PET-OMat-S (machine-learned potential) run on intermetallic TiCuZn (P4mm) finished: bulk modulus = 104 GPa